Calculated properties

GGA-PBEsol predicts that orthorhombic intermetallic Nb₅W in Cmmm has a logarithmic average phonon frequency ω_log of 14.4 meV, a λL (clean limit) of 35 nm, an intrinsic coherence length ξ0 of 50 nm, a superconducting gap anisotropy on the Fermi surface of 34 % and a λep⟨(ħω)²⟩ of 292 meV².
GGA-PBEsol predicts that trigonal Pd1 Se1 Te1 in P3m1 has a logarithmic average phonon frequency ω_log of 11.9 meV, a λL (clean limit) of 44 nm, an intrinsic coherence length ξ0 of 868 nm and a λep⟨(ħω)²⟩ of 97 meV².
GGA-PBEsol predicts that antiperovskite Ti₃InC in Pm-3m has a logarithmic average phonon frequency ω_log of 21.9 meV and a λep⟨(ħω)²⟩ of 213 meV².
GGA-PBEsol gives hexagonal intermetallic BaPdCd in P6₃/mmc a logarithmic average phonon frequency ω_log of 5.5 meV and a λep⟨(ħω)²⟩ of 19 meV².